Simulation summary

HfTiS4 in Pc, neutral S vacancy (site 4 of 4), 24-atom cell, from the pure elements / DFT (PBE) / E_form 1.99 eV
monoclinic Zn₅S₃Se₂ in Cm, neutral Se interstitial (Seᵢ), 30-atom cell, from the pure elements / DFT (PBE) / E_form 2.40 eV
monoclinic Mg₅Cd₂O₇ in C2/m, neutral vacant O site (VO) (site 4 of 4), 42-atom cell, from the pure elements / DFT (PBEsol) / E_form 4.20 eV
C54-titanium disilicide, neutral vacant Ti site (VTi), 36-atom cell, Ti-rich / PET-OMat-S (machine-learned potential) / E_form 3.74 eV
monoclinic SnGe₂Si₃N₈ in Pm, neutral vacant Ge site (VGe) (site 2 of 2), 28-atom cell, from the pure elements / DFT (PBE) / E_form 8.03 eV
tetragonal Ga₂AlPAs₂ in I4̄m2, neutral vacant Al site (VAl), under +2% of biaxial strain in the (001) plane (on the ordered crystal's own axes), 30-atom cell, from the pure elements / PET-OMat-S (machine-learned potential) / E_form 3.75 eV
tetragonal HfTiN₂ in P4/mmm, neutral vacant N site (VN) (next to 4 Hf and 2 Ti), 32-atom cell, from the pure elements / PET-OMat-S (machine-learned potential) / E_form 3.54 eV
rhombohedral InAl₄P₃As₂ in R3m, neutral vacant Al site (VAl) (site 1 of 4), 40-atom cell, from the pure elements / DFT (PBE) (remark: doubtful) / E_form 3.91 eV
rhombohedral SnCdSeTe in R3m, neutral Sn on the Te site (SnTe), 28-atom cell, from the pure elements / DFT (PBE) / E_form 1.26 eV
rhombohedral aluminum carbide, neutral C on the Al site (CAl) (4-fold site), under -1.5% of biaxial strain in the (0001) plane, 28-atom cell, C-rich / BLYP (remark: doubtful: it includes the strain energy of another functional's geometry) / E_form 4.19 eV
Al3AsSb2 in Imm2, neutral Sb vacancy, 30-atom cell, from the pure elements / DFT (PBE) (remark: doubtful: it includes the strain energy of another functional's geometry) / E_form 2.89 eV
monoclinic WMoTe₄ in P2₁/m, neutral vacant Mo site (VMo), 24-atom cell, from the pure elements / DFT (r2SCAN) (remark: doubtful: it includes the strain energy of another functional's geometry) / E_form 2.18 eV
In2Al2N3P in Cm, neutral Al-on-P antisite, 32-atom cell, from the pure elements / PET-MAD-S 1.6 (machine-learned potential) / E_form 4.90 eV
trigonal TiSnSe₄ in P3̄m1, neutral Ti on the Sn site (TiSn), 24-atom cell, from the pure elements / DFT (LDA) (remark: doubtful: it includes the strain energy of another functional's geometry) / E_form -2.08 eV
CaSb2 in Cmcm, neutral Ca vacancy, 30-atom cell, Ca-rich / SevenNet-l3i5 (machine-learned potential) / E_form 2.57 eV
hexagonal HfSSe in P6̄m2, neutral vacant S site (VS), 24-atom cell, from the pure elements / DFT (PBE) (remark: doubtful: it includes the strain energy of another functional's geometry) / E_form 1.62 eV
trigonal Al₂NP in P3m1, neutral P interstitial (Pᵢ), under -2% of biaxial strain in the (0001) plane (on the ordered crystal's own axes), 36-atom cell, from the pure elements / SevenNet-l3i5 (machine-learned potential) / E_form 0.96 eV
cubic Lu₂CdS₄ in Fd3̄m, neutral vacant Lu site (VLu), 28-atom cell, from the pure elements / DFT (r2SCAN) (remark: doubtful: it includes the strain energy of another functional's geometry) / E_form 10.07 eV
C15b MgCu₄Sn, neutral H interstitial (Hᵢ), 24-atom cell, from the pure elements / PET-OMat-S (machine-learned potential) / E_form 0.56 eV
trigonal W₂Mo₂S₅Se₃ in P3m1, neutral vacant S site (VS) (site 4 of 5), 36-atom cell, from the pure elements / PET-OMat-S+D3(BJ) (machine-learned potential) / E_form 3.78 eV
orthorhombic Ga₂AlAs₂Sb in Imm2, neutral vacant Sb site (VSb), 30-atom cell, from the pure elements / DFT (PBE) / E_form 2.40 eV
GeSiO4 in C2221, neutral Si-on-Ge antisite, 24-atom cell, from the pure elements / vdW-DF-cx (remark: doubtful: it includes the strain energy of another functional's geometry) / E_form -3.55 eV
orthorhombic In₃Ga₃PAs₅ in Pmm2, neutral vacant In site (VIn) (next to 2 As and 2 P), 24-atom cell, from the pure elements / DFT (r2SCAN) (remark: doubtful) / E_form 3.84 eV
orthorhombic SnGe in Pmma, neutral Sn on the Ge site (SnGe), 32-atom cell, Ge-rich / DFT (PBEsol) (remark: doubtful: it includes the strain energy of another functional's geometry) / E_form -0.13 eV
tetragonal Zr₃TiO₈ in I4̄2m, neutral Ti interstitial (Tiᵢ), 24-atom cell, from the pure elements / DFT (LDA) (remark: doubtful: it includes the strain energy of another functional's geometry) / E_form 0.30 eV
Bi5SbTe6 in P3m1, neutral Te vacancy (site 3 of 6), 36-atom cell, from the pure elements / PBE+D3(BJ) / E_form 1.95 eV
ScTaC2 in R-3m, neutral B interstitial, 28-atom cell, from the pure elements / SevenNet-l3i5 (machine-learned potential) / E_form 1.68 eV
zinc-blende BP in F-43m, neutral B-on-P antisite, 54-atom cell, B-rich / DFT (r2SCAN) (remark: doubtful) / E_form 2.49 eV
chalcopyrite copper gallium telluride, neutral Te on the Cu site (TeCu), 32-atom cell, from the pure elements / PET-OMat-S+D3(BJ) (machine-learned potential) / E_form 2.00 eV
trigonal Hf₂TaS₅Se in P3m1, neutral vacant S site (VS) (site 5 of 5), 36-atom cell, from the pure elements / PET-MAD-S 1.6 (machine-learned potential) (remark: doubtful: it includes the strain energy of another functional's geometry) / E_form 3.11 eV
rhombohedral ScInAl₂O₆ in R3, neutral vacant Sc site (VSc), 40-atom cell, from the pure elements / LAK (remark: doubtful: it includes the strain energy of another functional's geometry) / E_form 13.49 eV
rhombohedral Li₂IrReO₆ in R3̄, neutral vacant Li site (VLi), 40-atom cell, from the pure elements / DFT (PBE) / E_form 3.17 eV